DFT results

DFT-PBEsol predicts that CaIrSi (Pnma) (elements: Ir and Si) has an energy of the cheapest swap of Ir and Si of 2.57 eV.